Compound, System, Theory, Remark, Result
gas-phase dissociative ionization e⁻ + Si(CH2SiMe3)Cl3 → SiCl3⁺ + CH2SiMe3 + 2 e⁻, -, PBE0-D3(BJ)//ωB97X-D3(BJ), not checked against measurements, thermochemical threshold energy at 0 K 11.88 eV
hydroxylated monoclinic ZrO2(-111) surface with a bridging OH density of 4.5 nm⁻², "reaction O-Zr(C5H5)(NMe2)2* → O-Zr(C5H5)(NMeCH2)* + HNMe2 (hydrogen transfer between ligands; following O-H* + ZrCp(NMe2)3 → O-Zr(C5H5)(NMe2)2* + HNMe2; the grafted Zr is bonded to two O of the surface), surface supercell of 1.33 nm²", ωB97M-V//r2SCAN+rVV10, not checked against measurements, "reaction energy (to the separated products) 2.47 eV; reaction energy (to the separated products, at the best site found) 1.97 eV; reaction energy (to the adsorbed products, before desorption) 1.78 eV; desorption energy of the gaseous product 0.69 eV"
"loss of one H atom from adsorbed SiH2Cl to the Rh(211) surface, leaving SiHCl* and H*", -, rev-vdW-DF2, not checked against measurements; a bond is so stretched that an adsorbate may be little more than its pieces, reaction energy (each species adsorbed separately) -0.46 eV
[Ga(H2O)6]^3+ + C7H3NO4^2- = [Ga(C7H3NO4)(H2O)3]^+ + 3 H2O (aqueous), "ligand, in any protonation state: dipicolinate", r2SCAN-D4/SMD//B3LYP-D4 with 12 explicit outer waters, the same calculation in ωB97M-V/SMD missed its lab check; the method's mean absolute error on like measurements is 1.9 log units; a structure keeps a stray imaginary mode, log10 of the binding constant at 25 °C 14.7
H3PO4-promoted hydrolytic cleavage of the Si(NH2)2-NH bond (Si–N) in cyclic Si(NH2)2NH(SiH2NH) (a cluster model for silicon nitride) in water, "3 additional explicit water molecules, 1 M etchant, associative mechanism", r2SCAN-D4/SMD//B3LYP-D4, "this method missed its lab check; the change with temperature is unreliable; probably overstates the barrier, as another protonated group would leave first; another path, with a much lower barrier, may be taken instead; ωB97M-V's Si-N barriers are far below those from measured etch rates", "log10 of the Eyring rate per bond in s⁻¹ (80 °C, 1 mol/L of etchant) 0.4; log10 of the Eyring rate per bond in s⁻¹ (160 °C, 1 mol/L of etchant) 2.8"
Br2 + SiF2(SiH3)2 → SiF2Br(SiH3) + SiH3Br (in water), "1 M undissociated species in pure water, implicit solvent only", DLPNO-CCSD(T)/CBS//B3LYP-D4 plus ωB97M-V/SMD solvation, checked against only a few measurements, Gibbs energy of reaction at 25 °C -293.4 kJ/mol
Ge at the fcc Cu Σ9 (221)[1-10] symmetric tilt GB, "most compressed Cu substitutional site, solute coverage 1/0.77 nm⁻²", r²SCAN, this method missed its lab check, segregation energy from a substitutional site in bulk Cu (negative if bound) 0.10 eV
adsorbed CH3 layer on Si-terminated h-MoSi2(10-11), A = 1.07 nm², rev-vdW-DF2, the surface itself rearranges, work function (8.4 per nm²) 3.87 eV; mean Bader charge per adsorbate (8.4 per nm²) -0.65 e; work function (9.4 per nm²) 3.79 eV; mean Bader charge per adsorbate (9.4 per nm²) -0.65 e; work function (11.2 per nm²) 3.68 eV; mean Bader charge per adsorbate (11.2 per nm²) -0.67 e